Relaxed structures from a DFT study of interstitial C in AlN (P63mc)

They can include metastable forms, forms that only their symmetry keeps from distorting, and reference structures, such as a clean host or a free molecule. Many lattices were held, and may come from another functional. Learned potentials proposed many of the starting structures, and made any amorphous part.

A supercell with the defect (36 Al, 1 C and 36 N atoms, charge +1, net moment 1 μB), relaxed in r2SCAN:
73
Lattice="-7.7678 -2.6908 -4.9789 7.7678 2.6908 -4.9789 4.6607 -8.0725 4.9789" pbc="T T T"
N -1.546 -0.893 -8.055
N 1.556 -0.884 -8.041
Al -0.003 -1.796 -7.468
Al 3.147 -1.482 -7.311
N -1.561 -4.487 -5.561
N 1.561 -4.477 -5.592
N -3.103 -1.789 -5.564
N -0.002 -1.785 -5.576
N 4.668 0.911 -5.569
N 4.703 -4.511 -5.473
N 3.1 -1.738 -5.469
Al 1.567 -6.3 -4.998
Al -3.113 -3.582 -4.984
Al -0.018 -3.567 -4.988
Al 3.123 -3.574 -4.972
Al -1.553 -0.888 -4.979
Al 6.222 1.799 -4.973
Al 4.67 -6.318 -4.947
Al 1.516 -0.872 -4.943
Al 4.685 -0.865 -4.94
N -1.458 -6.272 -3.088
N 1.586 -6.299 -3.12
N 4.661 -6.292 -3.069
N 7.759 -6.299 -3.075
N -0.017 -3.57 -3.111
N 3.098 -3.59 -3.054
N 6.224 -3.581 -3.064
N -3.067 -3.512 -3.084
N -1.531 -0.865 -3.082
N 1.533 -0.896 -3.066
N 4.651 -0.88 -3.064
N 7.691 -0.902 -3.09
C -4.244 -6.036 -2.752
Al 1.502 -4.514 -2.579
Al 0.069 -7.187 -2.495
Al 3.119 -7.18 -2.481
Al 6.197 -7.16 -2.473
Al -1.549 -4.475 -2.493
Al 4.68 -4.501 -2.529
Al 7.744 -4.53 -2.482
Al 9.078 -1.931 -2.462
Al -0.007 -1.792 -2.48
Al 3.094 -1.764 -2.526
Al 6.161 -1.795 -2.472
Al -3.073 -1.731 -2.489
Al 4.671 0.907 -2.477
Al -2.808 -7.285 -2.337
N 1.458 -4.541 -0.721
N -1.547 -9.883 -0.58
N -0.002 -7.193 -0.597
N 3.111 -7.164 -0.581
N 6.21 -7.164 -0.578
N -1.577 -4.489 -0.595
N 4.667 -4.484 -0.628
N 7.769 -4.489 -0.595
N 10.889 -4.485 -0.6
N 0.003 -1.801 -0.579
N 3.106 -1.792 -0.623
Al 3.036 -3.632 -0.382
Al 0 -8.981 0.003
Al -1.517 -6.264 0.034
Al 1.544 -6.29 -0.02
Al 4.659 -6.259 0.008
Al 7.771 -6.279 0.009
Al -0.019 -3.597 -0.024
Al 6.218 -3.59 -0.009
Al 1.562 -0.914 0.009
N 2.682 -3.848 1.469
N 1.517 -6.339 1.891
N 4.692 -6.272 1.915
N 7.775 -6.286 1.907
Al 3.122 -7.159 2.488
Al 6.235 -7.202 2.504

A supercell with the defect (36 Al, 1 C and 36 N atoms, charge +1, net moment 1 μB), relaxed in HSE06:
73
Lattice="-7.7678 -2.6908 -4.9789 7.7678 2.6908 -4.9789 4.6607 -8.0725 4.9789" pbc="T T T"
N -1.546 -0.893 -8.054
N 1.556 -0.884 -8.041
Al -0.003 -1.796 -7.468
Al 3.147 -1.479 -7.311
N -1.561 -4.487 -5.561
N 1.561 -4.477 -5.59
N -3.103 -1.788 -5.564
N -0.002 -1.785 -5.575
N 4.668 0.911 -5.569
N 4.702 -4.509 -5.473
N 3.101 -1.74 -5.47
Al 1.567 -6.301 -4.997
Al -3.112 -3.581 -4.983
Al -0.019 -3.567 -4.988
Al 3.123 -3.575 -4.969
Al -1.553 -0.887 -4.979
Al 6.222 1.8 -4.973
Al 4.671 -6.317 -4.947
Al 1.517 -0.872 -4.944
Al 4.685 -0.865 -4.941
N -1.459 -6.272 -3.087
N 1.587 -6.299 -3.12
N 4.662 -6.292 -3.069
N 7.759 -6.301 -3.075
N -0.017 -3.57 -3.11
N 3.098 -3.59 -3.051
N 6.226 -3.581 -3.064
N -3.066 -3.512 -3.083
N -1.53 -0.865 -3.082
N 1.532 -0.896 -3.067
N 4.651 -0.879 -3.064
N 7.691 -0.903 -3.088
C -4.25 -6.04 -2.761
Al 1.501 -4.515 -2.58
Al 0.069 -7.187 -2.496
Al 3.12 -7.179 -2.481
Al 6.197 -7.16 -2.474
Al -1.549 -4.475 -2.492
Al 4.682 -4.502 -2.531
Al 7.744 -4.532 -2.482
Al 9.072 -1.935 -2.457
Al -0.006 -1.792 -2.48
Al 3.094 -1.762 -2.527
Al 6.16 -1.795 -2.472
Al -3.071 -1.731 -2.489
Al 4.671 0.908 -2.477
Al -2.806 -7.287 -2.336
N 1.459 -4.54 -0.721
N -1.547 -9.883 -0.581
N -0.002 -7.193 -0.597
N 3.111 -7.163 -0.58
N 6.21 -7.165 -0.578
N -1.577 -4.488 -0.594
N 4.667 -4.484 -0.629
N 7.769 -4.489 -0.594
N 10.889 -4.484 -0.599
N 0.003 -1.801 -0.578
N 3.107 -1.791 -0.624
Al 3.037 -3.631 -0.392
Al 0 -8.98 0.003
Al -1.517 -6.264 0.034
Al 1.544 -6.29 -0.02
Al 4.66 -6.259 0.007
Al 7.771 -6.279 0.009
Al -0.018 -3.597 -0.023
Al 6.218 -3.59 -0.009
Al 1.562 -0.913 0.008
N 2.679 -3.849 1.466
N 1.517 -6.339 1.892
N 4.693 -6.272 1.915
N 7.775 -6.286 1.907
Al 3.122 -7.159 2.488
Al 6.235 -7.202 2.503

A supercell with the defect (36 Al, 1 C and 36 N atoms, charge +1, net moment 1 μB), relaxed in PBEsol:
73
Lattice="-7.7678 -2.6908 -4.9789 7.7678 2.6908 -4.9789 4.6607 -8.0725 4.9789" pbc="T T T"
N -1.548 -0.892 -8.055
N 1.554 -0.885 -8.042
Al -0.004 -1.795 -7.47
Al 3.144 -1.478 -7.305
N -1.561 -4.487 -5.56
N 1.562 -4.475 -5.588
N -3.103 -1.789 -5.562
N -0.003 -1.784 -5.577
N 4.667 0.911 -5.57
N 4.703 -4.51 -5.465
N 3.1 -1.737 -5.459
Al 1.568 -6.301 -5.001
Al -3.114 -3.583 -4.985
Al -0.019 -3.566 -4.99
Al 3.124 -3.573 -4.974
Al -1.553 -0.888 -4.979
Al 6.221 1.8 -4.974
Al 4.671 -6.321 -4.947
Al 1.512 -0.87 -4.941
Al 4.687 -0.863 -4.939
N -1.456 -6.27 -3.089
N 1.589 -6.3 -3.123
N 4.661 -6.293 -3.068
N 7.758 -6.303 -3.075
N -0.02 -3.568 -3.112
N 3.098 -3.59 -3.052
N 6.227 -3.58 -3.063
N -3.067 -3.514 -3.085
N -1.53 -0.865 -3.083
N 1.529 -0.896 -3.064
N 4.651 -0.878 -3.062
N 7.69 -0.9 -3.09
C -4.246 -6.037 -2.742
Al 1.5 -4.514 -2.585
Al 0.071 -7.188 -2.496
Al 3.119 -7.18 -2.48
Al 6.196 -7.162 -2.473
Al -1.55 -4.476 -2.493
Al 4.682 -4.502 -2.534
Al 7.744 -4.533 -2.481
Al 9.077 -1.93 -2.459
Al -0.008 -1.793 -2.478
Al 3.093 -1.763 -2.529
Al 6.16 -1.795 -2.47
Al -3.072 -1.731 -2.49
Al 4.671 0.908 -2.476
Al -2.803 -7.288 -2.333
N 1.454 -4.543 -0.725
N -1.547 -9.884 -0.58
N -0.002 -7.193 -0.597
N 3.111 -7.163 -0.58
N 6.21 -7.164 -0.577
N -1.577 -4.488 -0.595
N 4.67 -4.483 -0.631
N 7.769 -4.489 -0.594
N 10.89 -4.485 -0.602
N 0.002 -1.801 -0.577
N 3.107 -1.791 -0.625
Al 3.036 -3.633 -0.392
Al 0 -8.981 0.003
Al -1.514 -6.262 0.034
Al 1.545 -6.288 -0.019
Al 4.659 -6.256 0.007
Al 7.77 -6.279 0.009
Al -0.016 -3.597 -0.023
Al 6.217 -3.59 -0.011
Al 1.563 -0.916 0.008
N 2.687 -3.854 1.462
N 1.518 -6.341 1.892
N 4.692 -6.272 1.914
N 7.774 -6.287 1.907
Al 3.123 -7.157 2.486
Al 6.234 -7.202 2.504

A supercell with the defect (36 Al, 1 C and 36 N atoms, charge +1, net moment 1 μB), relaxed in RPBE:
73
Lattice="-7.7678 -2.6908 -4.9789 7.7678 2.6908 -4.9789 4.6607 -8.0725 4.9789" pbc="T T T"
N -1.548 -0.893 -8.055
N 1.554 -0.886 -8.043
Al -0.004 -1.795 -7.47
Al 3.144 -1.478 -7.305
N -1.56 -4.487 -5.559
N 1.563 -4.475 -5.588
N -3.103 -1.788 -5.563
N -0.003 -1.784 -5.578
N 4.667 0.911 -5.57
N 4.703 -4.511 -5.464
N 3.099 -1.737 -5.459
Al 1.568 -6.3 -5.001
Al -3.114 -3.583 -4.986
Al -0.018 -3.566 -4.99
Al 3.124 -3.573 -4.974
Al -1.553 -0.888 -4.98
Al 6.222 1.8 -4.974
Al 4.671 -6.321 -4.946
Al 1.512 -0.87 -4.941
Al 4.686 -0.863 -4.939
N -1.457 -6.27 -3.09
N 1.588 -6.3 -3.123
N 4.66 -6.294 -3.068
N 7.757 -6.302 -3.076
N -0.02 -3.568 -3.112
N 3.098 -3.59 -3.051
N 6.227 -3.58 -3.063
N -3.066 -3.514 -3.086
N -1.53 -0.865 -3.083
N 1.529 -0.896 -3.064
N 4.652 -0.878 -3.062
N 7.691 -0.9 -3.09
C -4.243 -6.035 -2.738
Al 1.5 -4.514 -2.586
Al 0.07 -7.188 -2.496
Al 3.118 -7.18 -2.48
Al 6.196 -7.162 -2.473
Al -1.551 -4.476 -2.494
Al 4.682 -4.502 -2.534
Al 7.744 -4.532 -2.482
Al 9.078 -1.93 -2.458
Al -0.009 -1.793 -2.479
Al 3.093 -1.762 -2.529
Al 6.161 -1.795 -2.47
Al -3.073 -1.731 -2.49
Al 4.671 0.909 -2.476
Al -2.804 -7.288 -2.332
N 1.453 -4.543 -0.724
N -1.548 -9.884 -0.58
N -0.002 -7.194 -0.597
N 3.111 -7.163 -0.58
N 6.21 -7.164 -0.577
N -1.579 -4.489 -0.596
N 4.671 -4.483 -0.63
N 7.77 -4.489 -0.594
N 10.89 -4.485 -0.602
N 0.002 -1.801 -0.577
N 3.108 -1.79 -0.624
Al 3.036 -3.633 -0.395
Al 0 -8.981 0.002
Al -1.514 -6.262 0.034
Al 1.545 -6.289 -0.019
Al 4.659 -6.256 0.007
Al 7.77 -6.279 0.008
Al -0.018 -3.597 -0.024
Al 6.217 -3.59 -0.011
Al 1.563 -0.916 0.008
N 2.689 -3.85 1.463
N 1.519 -6.341 1.891
N 4.691 -6.271 1.913
N 7.774 -6.287 1.907
Al 3.123 -7.158 2.486
Al 6.233 -7.201 2.503
